Calculated properties

compound, symmetry, system, method, remark, result
famatinite-type Cu3AsSe4, -, +1.5% uniaxial strain along [001], DFT (PBEsol), -, mean transverse strain -0.595 %
Ga3InAs2Sb2, "Cmm2, orthorhombic", -1% biaxial strain in the (001) plane, DFT (PBE), -, volume 28.0 Å³/atom
Hf3GeO8, "P2/m, monoclinic", -, r2SCAN meta-GGA, -, formation energy -3.34 eV/atom
CuRhP, P-62m, -, SevenNet-l3i5 (machine-learned potential), without LO-TO splitting, highest zone-center phonon frequency 362 cm-1